Calculated properties

crystal; method; remark; result
bulk diffusion of Ga in fcc Ir; RPBE; the same calculation in r2SCAN missed its lab check; sum of migration energy and any defect formation energy 3.73 eV
Al diffusion along the [1-210] symmetric tilt boundary with a (10-11) boundary plane in hcp Ru; DFT (PBEsol); the same calculation in r2SCAN missed its lab check; "activation enthalpy of diffusion in the [1-210] direction, including any defect formation enthalpy 4.07 eV; activation enthalpy of diffusion in the [10-1-2] direction, including any defect formation enthalpy 4.73 eV; minimum activation energy over directions, referenced to bulk diffusion -0.97 eV; minimum Q_gb plus segregation energy, relative to lattice diffusion -1.48 eV"